Computed values

With RPBE on rescaled rev-vdW-DF2 geometries, we obtain for a single As-for-Al substitution in the terminating Al plane of NiAl(100) (remark: the same calculation in rev-vdW-DF2 missed its lab check on pure metals; metastable, as the impurity lies lower away from the site; reference state: run without spin, though it may be magnetic) a ΔE_seg (this site minus the equivalent site at 5.7 Å depth) of -1.84 eV.
Calculations on substitutional Mn on the Ti site at the coherent (111) twin boundary with the mirror plane on the cation layer in cubic TiN (space group Fm3̄m) with DFT (r2SCAN) (remark: not checked against measurements) yield a segregation energy at the site closest to the fault plane (negative = bound) of 0.135 eV, a segregation energy at the lowest-energy site near the fault (negative = bound) of -0.015 eV and a Δγ per 1% of sites (dilute random solution estimate) of 3.3 mJ/m².
With BEEF-vdW on rescaled rev-vdW-DF2 geometries, we obtain for one Nb atom filling a single Co vacancy 1.9 Å beneath the Co/Si-terminated (110) facet of CoSi₂ (Nb displaced from the lattice site after relaxation) (remark: the same calculation in rev-vdW-DF2 missed its lab check on pure metals; reference state: metastable, as the impurity lies lower away from the site) a ΔE_seg (this site minus the equivalent site at 3.8 Å depth) of -0.56 eV.
Calculations on Pt substituting for Nb at the (112) coherent twin boundary in cubic Nb (space group Im3̄m) (with an in-plane translation away from the ideal structure) with PBEsol on r2SCAN geometries (remark: not checked against measurements) yield a segregation energy at the site closest to the fault plane (negative = bound) of 0.061 eV.
Calculations on Si substituting for Pt at the (111) coherent twin boundary in cubic Pt (space group Fm3̄m) with PBEsol on r2SCAN geometries (remark: not checked against measurements; a lower structure may be missing) yield a segregation energy at the site closest to the fault plane (negative = bound) of 0.108 eV.
With PBEsol on rescaled r2SCAN geometries (VASP), we obtain for Sc substituting for Ag at the (111) coherent twin boundary in cubic Ag (space group Fm3̄m) (remark: not checked against measurements) a segregation energy at the site closest to the fault plane (negative = bound) of 0.008 eV and a segregation energy at the lowest-energy site near the fault (negative = bound) of -0.004 eV.
Calculations on Cd on Ti's site at the I2 stacking fault on (0001) in Ti (space group P63/mmc) with PBEsol on r2SCAN geometries (remark: not checked against measurements) yield a segregation energy at the site closest to the fault plane (negative = bound) of -0.307 eV.
With RPBE on r2SCAN geometries, we obtain for Mo on Zr's site at the coherent twin boundary through the cations on (111) in ZrN (space group Fm-3m) (remark: not checked against measurements; the reference site may not be converged) a segregation energy at the site closest to the fault plane (negative = bound) of 0.239 eV and a segregation energy at the lowest-energy site near the fault (negative = bound) of 0.041 eV.